Simulation summary

1. Au5SnAs2 in Immm: DFT-PBEsol formation energy from the elements 0.08 eV per atom